Computed values

[PBE0@PBE] SnSi3O8 (space group C2), Ge substituting for Si (site 2 of 2), 1 in 6: calculated widest gap near the Fermi level = 6.132 eV, calculated gap between filled and empty levels = 6.132 eV
[vdW-DF-cx] In₂AlPAs₂ (space group Cm), neutral P antisite on the As site (next to 2 Al and 2 In), 36 atoms per supercell, pure elements as reference (remark: doubtful: it includes the strain energy of another functional's geometry): formation energy = 0.00 eV
[MACE-MPA-0+D3(BJ) (machine-learned potential)] LiCuHf₂Se₅ (space group Cmcm), two-dimensional crystal, 1L: formation energy = -1.04 eV/atom
[PBE] PtNiSi (space group P3m1): bulk modulus = 167 GPa
[PBEsol] Si₂GeO₆ (space group C2) (remark: doubtful): hole mass (harmonic mean over directions) = 3.373 m_e
[r²SCAN] Al₂NP (space group R-3m), Ge atom occupying a P lattice site, substitution level 1/7: substitution energy = 1.25 eV
[PBEsol] NbN, (11-20)-cut slab, t ≈ 7 Å, outermost Nb atoms replaced with V: spin polarisation near the Fermi level = 14.54 %
[PBEsol] BiPd (space group P63/mmc), (11-20) surface, 4.3 Å film: mean distance to the nearest neighbour = 2.674 Å, distance between the film's outermost nuclei = 2.664 Å, shortest distance between two atoms = 2.674 Å
[PW91] Cr2MnO4 (space group Fd-3m) (remark: not the ground state): magnetic moment = 1.57 μB/atom [lab value: saturation moment per atom = 0.166 μB (spinel, 0 K)]
[PBEsol] NbRh, (110)-cut slab, film thickness ~8 Å: work function = 4.48 eV
[PBE] HfNi5 (space group F-43m), Pt substituting for Ni (6-fold site), 1 in 20 (remark: doubtful): density of states within about 0.4 eV of the Fermi level = 1.103 states/eV per atom, spin polarisation near the Fermi level = -14.94 %
[PBE] ScInN₂ (space group C2/m), neutral Sc-site vacancy (site 1 of 2), 24-site supercell: mean outward shift of the defect site's first shell of neighbours = 0.158 Å, largest shift of a host atom = 0.187 Å
[PBEsol] In₄BrClI₂ (space group Cm): electron effective mass = 0.18 m_e
[PBEsol] CoZnOS (space group P3m1), (11-20) surface, 5.2 Å film: density of states within about 0.2 eV of the Fermi level = 0.542 states/eV per atom, spin polarisation near the Fermi level = -99.99 %, largest spin moment on one atom = 2.289 μB
[GFN1-xTB (tight binding)] Janus PtSSe (space group P3m1), neutral Pt-site vacancy, 27-site supercell: density of states within about 0.4 eV of the Fermi level = 0.288 states/eV per atom
[PBE] hexagonal close-packed Zn, neutral O in an interstitial position, 36-site supercell: largest shift of a host atom = 0.416 Å
[PBE+D3(BJ)] wurtzite AlN (space group P63mc), (10-10) surface, 13.5 Å film: electron affinity = 2.90 eV [lab value: AlN (wurtzite, P63mc): electron affinity = 1.9 eV (298 K)]
[revPBE] Ca₄Te₃Se (space group Pm-3m), neutral Se-site vacancy, 32 atoms per supercell, pure elements as reference (remark: doubtful: it includes the strain energy of another functional's geometry): formation energy = 5.38 eV
[PBEsol] Ga3Te4 (space group I41/amd): density of states within about 0.4 eV of the Fermi level = 0.302 states/eV per atom
[revPBE+D3(BJ)] GaAlAs₂ (space group P3m1), Ge atom occupying an Al lattice site (site 2 of 3), with 16.7% germanium: calculated gap between filled and empty levels = 0.000 eV
[PBE] SrC₂-II (space group C2/c), neutral Sr self-interstitial, supercell size: 24 atoms, chemical potential limit: Sr-rich: formation energy = 3.08 eV
[PBE] K2PtCl6-type Rb₂TeCl₆, (111) surface, d_slab = 6.1 Å: surface energy = 0.05 J/m2
[MACE-MPA-0 (machine-learned potential)] Mg4Ni3 (space group C2/m): formation energy = -0.06 eV/atom
[PBEsol] TiPdGe (space group P31m), neutral Ge-site vacancy (next to 6 Pd and 3 Ti), 27 atoms per supercell, pure elements as reference: formation energy = 1.57 eV